Computed values

CsAuO [Pnma, No. 62] by PBEsol, on the structure from r2SCAN+rVV10 -> electronic dielectric constant calculated with PBEsol 4.17
Cs2CaCoO4 [P21/m] by PBEsol, on the structure from r2SCAN+U -> electronic dielectric constant calculated with PBEsol 4.45
Mn3O(CN2)2 [R-3m, No. 166] by PBEsol, on the structure from r2SCAN -> electronic dielectric constant calculated with PBEsol 8.09
Tl3PbF5 [P4/nmm] by PBEsol, on the structure from r2SCAN+rVV10 -> electronic dielectric constant calculated with PBEsol 4.26
BiCl3 [Pnma] by PBEsol, on the structure from r2SCAN+D4 -> electronic dielectric constant calculated with PBEsol 4.96